Computed values

fluorinated monoclinic ZrO2(-111), with 18.0 F per nm², reaction Zr(Me2amd)* + 3 F* → Zr vacancy + ZrF3(Me2amd)(g) (Me2amd = N,N'-dimethylacetamidinate) at a top Zr atom (originally bonded to 6 F; already out on the surface, 6.4 Å from its lattice site), in a rebuilt form of the surface, 1.33 nm² cell by rev-vdW-DF2//r2SCAN+rVV10 (remark: not checked against measurements; includes a rearrangement of the surface; the surface has many rebuilt forms, and lower ones may exist; the surface is metastable, as it has a lower form) → etch product desorption energy 2.39 eV
six-coordinate site of α-AlF₃(011̄2), reaction Al(CH3CN)2* + 3 F* → Al vacancy + AlF3(CH3CN)2(g) at a top Al atom (originally bonded to 6 F), 1.92 nm² cell by RPBE//r2SCAN+rVV10 (remark: not checked against measurements; a state may be metastable) → etch product desorption energy 2.42 eV
fluorinated α-Al₂O₃ (0001) surface with an F coverage of 15.3 nm⁻², reaction Al(acnac)3* → Al vacancy + Al(acnac)3(g) (acnac = 4-iminopent-2-en-2-olate) at a top Al atom (originally bonded to 3 O and 3 F), 1.37 nm² cell by HSE06-D3(BJ)//r2SCAN+rVV10 (remark: not checked against measurements; a state may be metastable) → etch product desorption energy 2.01 eV